DFT results

PBEsol ΔSCF on r2SCAN+rVV10 geometries run on dried a-SiO2 slab with a free OH coverage of 1.4 nm⁻² and strained Si exposed at the surface, O atom (bonded to C, and to Si of the surface) of intact adsorbed MeCHO, coverage 0.69 per nm² (remark: its lab check passed, but had no case like this; one small patch, and a learned potential made the glass; the surface is metastable, as it has a lower form; at best metastable, as a reacted form is lower; less sure, as electrons probably drifted into a level that the hole pulls down) finished: O 1s XPS peak position on a binding-energy scale zeroed at the adsorbate-free surface's vacuum level and calibrated with one measured line = 540.64 eV, O 1s CLS relative to the substrate component = 2.46 eV